DFT results

- (0001) surface of β-Si3N4 with NH2 and NH coverages of 6.0 and 6.0 nm⁻², N atom (in a molecule with no bond to the surface; bonded to 2 C and Ti; accepting an H bond from N; one of 4 alike) of intact adsorbed Ti(NMe2)4, coverage 0.67 per nm²: r2SCAN ΔSCF on r2SCAN+rVV10 geometries (remark: its lab check passed, but had no case like this) core-level N 1s binding energy (from the vacuum level of the adsorbate-free surface, calibrated to one measured line) 402.18 eV, core-level N 1s binding-energy shift (relative to the substrate's own line) 1.76 eV, initial-state part of the N 1s shift (relative to the substrate's own line) 1.60 eV, final-state (screening) part of the N 1s shift (relative to the substrate's own line) 0.16 eV